Computed values

Calculations on amorphous Sn5Se95 with r2SCAN+rVV10 (remark: a learned potential made the glass; this method failed its lab check; its conductivities tend to be low) yield a Allen-Feldman thermal conductivity (600 K) of 0.130 W/(m K).
Calculations on melt-quenched amorphous Al0.38Zr0.24Ta0.21Nb0.17O2 with r2SCAN+rVV10 (remark: a learned potential made the glass; this method failed its lab check; its conductivities tend to be low) yield a Allen-Feldman thermal conductivity (600 K) of 1.09 W/(m K).
Calculations on melt-quenched amorphous hafnium lanthanum zirconium oxynitride (Hf0.62La0.25Zr0.13O1.12N0.503) with r2SCAN+rVV10 (remark: a learned potential made the glass; this method failed its lab check; its conductivities tend to be low) yield a Allen-Feldman thermal conductivity (100 K) of 0.402 W/(m K), a Allen-Feldman thermal conductivity (150 K) of 0.539 W/(m K), a Allen-Feldman thermal conductivity (200 K) of 0.640 W/(m K), a Allen-Feldman thermal conductivity (250 K) of 0.712 W/(m K), a Allen-Feldman thermal conductivity (400 K) of 0.826 W/(m K) and a Allen-Feldman thermal conductivity (500 K) of 0.861 W/(m K).
With r2SCAN+rVV10, we obtain for amorphous Sn79Ge16Ga5 oxide (remark: a learned potential made the glass; this method failed its lab check; its conductivities tend to be low) a Allen-Feldman thermal conductivity (600 K) of 0.886 W/(m K).
With r2SCAN+rVV10, we obtain for melt-quenched amorphous S0.67Se0.19Ge0.14 (remark: a learned potential made the glass; this method failed its lab check; its conductivities tend to be low) a Allen-Feldman thermal conductivity (100 K) of 0.119 W/(m K), a Allen-Feldman thermal conductivity (150 K) of 0.127 W/(m K), a Allen-Feldman thermal conductivity (200 K) of 0.132 W/(m K), a Allen-Feldman thermal conductivity (250 K) of 0.134 W/(m K), a Allen-Feldman thermal conductivity (400 K) of 0.137 W/(m K) and a Allen-Feldman thermal conductivity (500 K) of 0.137 W/(m K).
With r2SCAN+rVV10, we obtain for melt-quenched amorphous Se0.59As0.41 (remark: a learned potential made the glass; this method failed its lab check; its conductivities tend to be low) a Allen-Feldman thermal conductivity (600 K) of 0.160 W/(m K).
Calculations on melt-quenched amorphous Si-Se (50 at.% Se, balance Si) with r2SCAN+rVV10 (remark: a learned potential made the glass; this method failed its lab check; its conductivities tend to be low) yield a Allen-Feldman thermal conductivity (100 K) of 0.161 W/(m K), a Allen-Feldman thermal conductivity (150 K) of 0.183 W/(m K), a Allen-Feldman thermal conductivity (200 K) of 0.196 W/(m K), a Allen-Feldman thermal conductivity (250 K) of 0.203 W/(m K), a Allen-Feldman thermal conductivity (400 K) of 0.214 W/(m K) and a Allen-Feldman thermal conductivity (500 K) of 0.216 W/(m K).
With r2SCAN+rVV10, we obtain for melt-quenched amorphous carbon-hydrogen (78 at.% C and 22 at.% H, ρ = 2.063 g/cm³) (remark: a learned potential made the glass; this method failed its lab check; its conductivities tend to be low) a Allen-Feldman thermal conductivity (100 K) of 0.401 W/(m K), a Allen-Feldman thermal conductivity (150 K) of 0.682 W/(m K), a Allen-Feldman thermal conductivity (200 K) of 0.947 W/(m K), a Allen-Feldman thermal conductivity (250 K) of 1.18 W/(m K), a Allen-Feldman thermal conductivity (400 K) of 1.68 W/(m K) and a Allen-Feldman thermal conductivity (500 K) of 1.88 W/(m K).
With r2SCAN+rVV10, we obtain for melt-quenched amorphous silicon-hydrogen (66 at.% Si and 34 at.% H, ρ = 2.218 g/cm³) (remark: a learned potential made the glass; this method failed its lab check; its conductivities tend to be low) a Allen-Feldman thermal conductivity (600 K) of 0.639 W/(m K).
With r2SCAN+rVV10, we obtain for melt-quenched amorphous Ga0.51Si0.3W0.19O1.94 (remark: a learned potential made the glass; this method failed its lab check; its conductivities tend to be low) a Allen-Feldman thermal conductivity (100 K) of 0.325 W/(m K), a Allen-Feldman thermal conductivity (150 K) of 0.417 W/(m K), a Allen-Feldman thermal conductivity (200 K) of 0.475 W/(m K), a Allen-Feldman thermal conductivity (250 K) of 0.516 W/(m K), a Allen-Feldman thermal conductivity (400 K) of 0.587 W/(m K) and a Allen-Feldman thermal conductivity (500 K) of 0.612 W/(m K).
Calculations on amorphous SiTe with r2SCAN+rVV10 (remark: a learned potential made the glass; this method failed its lab check; its conductivities tend to be low) yield a Allen-Feldman thermal conductivity (100 K) of 0.123 W/(m K), a Allen-Feldman thermal conductivity (150 K) of 0.134 W/(m K), a Allen-Feldman thermal conductivity (200 K) of 0.140 W/(m K), a Allen-Feldman thermal conductivity (250 K) of 0.143 W/(m K), a Allen-Feldman thermal conductivity (400 K) of 0.147 W/(m K) and a Allen-Feldman thermal conductivity (500 K) of 0.149 W/(m K).
With r2SCAN+rVV10, we obtain for melt-quenched amorphous Ti0.84Zr0.16Ox (remark: a learned potential made the glass; this method failed its lab check; its conductivities tend to be low) a Allen-Feldman thermal conductivity (600 K) of 1.44 W/(m K).
Calculations on melt-quenched amorphous InZnGaOx (In:Zn:Ga = 38:36:26) with r2SCAN+rVV10 (remark: a learned potential made the glass; this method failed its lab check; its conductivities tend to be low) yield a Allen-Feldman thermal conductivity (600 K) of 0.877 W/(m K).
With r2SCAN+rVV10, we obtain for non-crystalline Hf₀.₆₇Y₀.₃₃OxNy (N/(N+O) = 0.28) (remark: a learned potential made the glass; this method failed its lab check; its conductivities tend to be low) a Allen-Feldman thermal conductivity (600 K) of 0.923 W/(m K).
Calculations on melt-quenched amorphous Si-N-B (30 at.% N and 29 at.% B, balance Si, ρ = 2.800 g/cm³) with r2SCAN+rVV10 (remark: a learned potential made the glass; this method failed its lab check; its conductivities tend to be low) yield a Allen-Feldman thermal conductivity (600 K) of 1.19 W/(m K).
With r2SCAN+rVV10, we obtain for melt-quenched amorphous Al0.67Y0.33Ox (remark: a learned potential made the glass; this method failed its lab check; its conductivities tend to be low) a Allen-Feldman thermal conductivity (100 K) of 0.465 W/(m K), a Allen-Feldman thermal conductivity (150 K) of 0.683 W/(m K), a Allen-Feldman thermal conductivity (200 K) of 0.846 W/(m K), a Allen-Feldman thermal conductivity (250 K) of 0.965 W/(m K), a Allen-Feldman thermal conductivity (400 K) of 1.16 W/(m K) and a Allen-Feldman thermal conductivity (500 K) of 1.23 W/(m K).
Calculations on melt-quenched amorphous TeO2-Li2O-Nb2O5 (molar ratio 80:5:15) with r2SCAN+rVV10 (remark: a learned potential made the glass; this method failed its lab check; its conductivities tend to be low) yield a Allen-Feldman thermal conductivity (600 K) of 0.639 W/(m K).
With r2SCAN+rVV10, we obtain for an amorphous solid of 53.5% N, 46.5% Si by atoms, at 2.68 g/cm³ (remark: a learned potential made the glass; this method failed its lab check; its conductivities tend to be low) a Allen-Feldman thermal conductivity (600 K) of 1.52 W/(m K).
With r2SCAN+rVV10, we obtain for melt-quenched amorphous Zr0.36Hf0.35Al0.29O1.86 (remark: a learned potential made the glass; this method failed its lab check; its conductivities tend to be low) a Allen-Feldman thermal conductivity (100 K) of 0.410 W/(m K), a Allen-Feldman thermal conductivity (150 K) of 0.600 W/(m K), a Allen-Feldman thermal conductivity (200 K) of 0.746 W/(m K), a Allen-Feldman thermal conductivity (250 K) of 0.855 W/(m K), a Allen-Feldman thermal conductivity (400 K) of 1.03 W/(m K) and a Allen-Feldman thermal conductivity (500 K) of 1.09 W/(m K).
Calculations on an amorphous solid of 40.0% P2O5, 20.0% Al2O3, 35.0% Na2O, 5.0% K2O by moles with r2SCAN+rVV10 (remark: a learned potential made the glass; this method failed its lab check; its conductivities tend to be low) yield a Allen-Feldman thermal conductivity (100 K) of 0.397 W/(m K), a Allen-Feldman thermal conductivity (150 K) of 0.502 W/(m K), a Allen-Feldman thermal conductivity (200 K) of 0.568 W/(m K), a Allen-Feldman thermal conductivity (250 K) of 0.614 W/(m K), a Allen-Feldman thermal conductivity (400 K) of 0.694 W/(m K) and a Allen-Feldman thermal conductivity (500 K) of 0.724 W/(m K).
Calculations on amorphous Si74H26 at 1.986 g/cm³ with r2SCAN+rVV10 (remark: a learned potential made the glass; this method failed its lab check; its conductivities tend to be low) yield a Allen-Feldman thermal conductivity (600 K) of 0.585 W/(m K).
With r2SCAN+rVV10, we obtain for amorphous Al76Si24 oxynitride with 48% N (remark: a learned potential made the glass; this method failed its lab check; its conductivities tend to be low) a Allen-Feldman thermal conductivity (100 K) of 0.540 W/(m K), a Allen-Feldman thermal conductivity (150 K) of 0.869 W/(m K), a Allen-Feldman thermal conductivity (200 K) of 1.12 W/(m K), a Allen-Feldman thermal conductivity (250 K) of 1.31 W/(m K), a Allen-Feldman thermal conductivity (400 K) of 1.62 W/(m K) and a Allen-Feldman thermal conductivity (500 K) of 1.72 W/(m K).
With r2SCAN+rVV10, we obtain for amorphous Ta66Bi14La12Zr8 oxide (remark: a learned potential made the glass; this method failed its lab check; its conductivities tend to be low) a Allen-Feldman thermal conductivity (100 K) of 0.353 W/(m K), a Allen-Feldman thermal conductivity (150 K) of 0.474 W/(m K), a Allen-Feldman thermal conductivity (200 K) of 0.561 W/(m K), a Allen-Feldman thermal conductivity (250 K) of 0.625 W/(m K), a Allen-Feldman thermal conductivity (400 K) of 0.732 W/(m K) and a Allen-Feldman thermal conductivity (500 K) of 0.766 W/(m K).
Calculations on amorphous In16Se73S11 with r2SCAN+rVV10 (remark: a learned potential made the glass; this method failed its lab check; its conductivities tend to be low) yield a Allen-Feldman thermal conductivity (600 K) of 0.152 W/(m K).
With r2SCAN+rVV10, we obtain for melt-quenched amorphous Ta0.56Sc0.44O2.06 (remark: a learned potential made the glass; this method failed its lab check; its conductivities tend to be low) a Allen-Feldman thermal conductivity (100 K) of 0.396 W/(m K), a Allen-Feldman thermal conductivity (150 K) of 0.563 W/(m K), a Allen-Feldman thermal conductivity (200 K) of 0.686 W/(m K), a Allen-Feldman thermal conductivity (250 K) of 0.775 W/(m K), a Allen-Feldman thermal conductivity (400 K) of 0.920 W/(m K) and a Allen-Feldman thermal conductivity (500 K) of 0.966 W/(m K).
Calculations on melt-quenched amorphous Ge0.49S0.37Se0.14 with r2SCAN+rVV10 (remark: a learned potential made the glass; this method failed its lab check; its conductivities tend to be low) yield a Allen-Feldman thermal conductivity (600 K) of 0.240 W/(m K).
With r2SCAN+rVV10, we obtain for melt-quenched amorphous scandium hafnium zirconium oxynitride (Sc0.37Hf0.35Zr0.28O1.507N0.205) (remark: a learned potential made the glass; this method failed its lab check; its conductivities tend to be low) a Allen-Feldman thermal conductivity (600 K) of 1.10 W/(m K).
With r2SCAN+rVV10, we obtain for melt-quenched amorphous Al0.4Hf0.31Nb0.29O1.94 (remark: a learned potential made the glass; this method failed its lab check; its conductivities tend to be low) a Allen-Feldman thermal conductivity (100 K) of 0.390 W/(m K), a Allen-Feldman thermal conductivity (150 K) of 0.563 W/(m K), a Allen-Feldman thermal conductivity (200 K) of 0.696 W/(m K), a Allen-Feldman thermal conductivity (250 K) of 0.796 W/(m K), a Allen-Feldman thermal conductivity (400 K) of 0.966 W/(m K) and a Allen-Feldman thermal conductivity (500 K) of 1.02 W/(m K).
Calculations on amorphous Si51C28N15H6 at 2.191 g/cm³ with r2SCAN+rVV10 (remark: a learned potential made the glass; this method failed its lab check; its conductivities tend to be low) yield a Allen-Feldman thermal conductivity (600 K) of 0.931 W/(m K).
Calculations on melt-quenched amorphous Hf0.54Ta0.46O2.23 with r2SCAN+rVV10 (remark: a learned potential made the glass; this method failed its lab check; its conductivities tend to be low) yield a Allen-Feldman thermal conductivity (100 K) of 0.393 W/(m K), a Allen-Feldman thermal conductivity (150 K) of 0.539 W/(m K), a Allen-Feldman thermal conductivity (200 K) of 0.651 W/(m K), a Allen-Feldman thermal conductivity (250 K) of 0.735 W/(m K), a Allen-Feldman thermal conductivity (400 K) of 0.877 W/(m K) and a Allen-Feldman thermal conductivity (500 K) of 0.923 W/(m K).
With r2SCAN+rVV10, we obtain for melt-quenched amorphous As0.39Te0.28Ge0.18Se0.15 (remark: a learned potential made the glass; this method failed its lab check; its conductivities tend to be low) a Allen-Feldman thermal conductivity (600 K) of 0.141 W/(m K).
With r2SCAN+rVV10, we obtain for amorphous Al75Hf10Zr10La5 oxide (remark: a learned potential made the glass; this method failed its lab check; its conductivities tend to be low) a Allen-Feldman thermal conductivity (600 K) of 1.35 W/(m K).